Calculated properties

We ran r2SCAN meta-GGA on AuZn₆Ga₂ [Immm] and found that its main component Vzz of the EFG tensor at Au is -5.56 ×10²¹ V/m², its η of the EFG at Au is 0.71, its Au quadrupolar coupling constant CQ (absolute value) is 73.5 MHz and its max. NQR freq. (Au) is 39.7 MHz.

We ran r²SCAN+rVV10 on amorphous Sb27In7Se66 and found that its average atomic coordination is 2.625.

We ran r²SCAN with HSE06 band edges on the Cr₃Si/AlGaN₂(0001) contact (remark: this method failed its lab check) and found that its φBn is 1.75 eV and its φBp is 2.44 eV.

We ran HSE06 + spin-orbit coupling on CB electrons in Ba₅Ta₂O₉(O₂) [C2/c] and found that its thermoelectric power (TEP) at 900 K with doping of 1e+18 per cubic centimetre is -701 μV K⁻¹, its thermoelectric power (TEP) at 900 K with doping of 1e+19 per cubic centimetre is -503 μV K⁻¹, its thermoelectric power (TEP) at 900 K with doping of 1e+20 per cubic centimetre is -306 μV K⁻¹ and its thermoelectric power (TEP) at 900 K with doping of 1e+21 per cubic centimetre is -124 μV K⁻¹.

When Ir-193 Mossbauer data on ZrIrPdZn [I4̄m2] is calculated with r2SCAN meta-GGA, the iridium quadrupole splitting Δ is 0.45 mm/s, the main component Vzz of the EFG tensor at Ir is 2.89 ×10²¹ V/m² and the η of the EFG at Ir is 0.00.

We ran r²SCAN with HSE06 band edges on Cl on O's site in LaNbO4 [I41/a] (in the growth that favours it most) (remark: further charges may be stable) and found that its defect formation energy at mid-gap is 0.74 eV.

When the 197Au Mössbauer spectrum of YAuOTe [P4/nmm] is calculated with r2SCAN meta-GGA, the gold quadrupole splitting Δ is 0.41 mm/s, the main component Vzz of the EFG tensor at Au is 3.90 ×10²¹ V/m² and the η of the EFG at Au is 0.00.

We ran r2SCAN meta-GGA on Au-197 Mossbauer data on Ti₂PtAu [P4/mmm] and found that its gold quadrupole splitting Δ is -1.68 mm/s, its main component Vzz of the EFG tensor at Au is -15.8 ×10²¹ V/m² and its η of the EFG at Au is 0.00.

When Ti on Nb's site in BaNb2O6 [Pbam] (in the growth that favours it most) is calculated with r²SCAN with HSE06 band edges, the defect formation energy at mid-gap is 0.44 eV.

When p-type conduction in Lu₂O₂(O₂) [C2/m] is calculated with HSE06 + spin-orbit coupling, the largest ratio of power factor to scattering time at 300 K is 10 ×10¹⁰ W/(m K² s), the largest ratio of power factor to scattering time at 600 K is 34 ×10¹⁰ W/(m K² s) and the largest ratio of power factor to scattering time at 900 K is 51 ×10¹⁰ W/(m K² s).

We ran DD-RSH-CAM on Bi vacancy in Mg3BiN [Pm-3m] and found that its (2+/1+) defect level above the top of the valence band is 0.33 eV, its (2+/1+) defect level below the bottom of the conduction band is 0.79 eV, its (1+/0) defect level above the top of the valence band is 1.12 eV and its (1+/0) defect level below the bottom of the conduction band is 0.00 eV.

When holes in Ca5(AsO4)3F [P-1] is calculated with HSE06 + spin-orbit coupling (remark: The holes are so heavy that they may hop rather than move in bands, which the calculation assumes), the largest ratio of power factor to scattering time at 300 K is 4.1 ×10¹⁰ W/(m K² s), the largest ratio of power factor to scattering time at 600 K is 5.4 ×10¹⁰ W/(m K² s) and the largest ratio of power factor to scattering time at 900 K is 5.4 ×10¹⁰ W/(m K² s).